DFT results

formula & symmetry & case & functional & outer atoms move out from slab middle (Nb) [Å] \\
\hline
CrNb$_3$S$_6$ & #182 & (10$\bar{1}$0) surface plane, top layer half a plane of Nb$_2$S$_4$, then CrNb$_2$S$_4$ & r²SCAN & -0.26 \\